Simulation summary

Task: estimate the rev-vdW-DF2 result for tricarbonyl(1,3-cyclohexadiene)ruthenium adsorbed on bare Cu(111) (coverage 1.14 × 10¹⁴ cm⁻², molecular state) (remark: partly dissociated, with a bond stretched by over 18%; at best metastable, as a reacted form is lower in r2SCAN+rVV10).
Answer: d_min(Ru_ads-Cu_surf) 2.58 Å